Computed values

Compound  System  Method  Remark  e²qQ/h for ⁶⁹Ga [MHz]
wurtzite GaN  As–Fe complex (As_N–Fe_Ga), charge +2, spin 5/2, about Cs symmetry, nucleus: Ga with 4 N at 1.91 to 1.98 Å, 2.78 Å from the atom with the most spin  r²SCAN on HSE06 geometries  a state with opposed spins is lower; not HSE06's ground state; not a gapped ground state in this method; the sign means little, as η is near 1  -17.7